Computed values

Task: estimate the DFT (PBE) result for the (210) facet of tetragonal Cs4LiSiO4 (No. 81).
Answer: work function φ 1.5 eV

Task: estimate the r2SCAN meta-GGA result for the (11-22) facet of hexagonal AcRhSb (No. 187).
Answer: work function φ 3.5 eV

Task: estimate the DFT-LDA result for the (130) facet of orthorhombic NaSrPd4 (No. 65).
Answer: work function φ 3.2 eV

Q: What does r2SCAN meta-GGA give for the (001) surface of RaRhGe (Pnma)?
A: The work function φ is 2.0 eV.

Q: What does r2SCAN meta-GGA give for the (001) facet of tetragonal BaRh2B2 (No. 139)?
A: The work function φ is 2.1 eV.

Task: estimate the r2SCAN meta-GGA result for the (105) facet of tetragonal YThN2 (No. 141).
Answer: work function φ 2.3 eV

Q: What does DFT (PBE) give for the (001) facet of orthorhombic ordered Ba0.5Ca0.5Sn (No. 59)?
A: The work function φ is 1.7 eV.

Q: What does DFT (PBE) give for the (101) facet of tetragonal SrAu2Si2 (No. 139)?
A: The work function φ is 3.0 eV.

Q: What does r2SCAN+rVV10 give for the (112) facet of tetragonal HfVGe (No. 139)?
A: The work function φ is 4.4 eV.

Task: estimate the r2SCAN meta-GGA result for the (001) facet of monoclinic NaHf4P5 (No. 12).
Answer: work function φ 2.9 eV

Q: What does r2SCAN meta-GGA give for the (010) surface of LaCoSi2 (Cmcm)?
A: The work function φ is 4.1 eV.

Q: What does r2SCAN meta-GGA give for the (10-10) surface of ThBe2 (P6/mmm)?
A: The work function φ is 2.8 eV.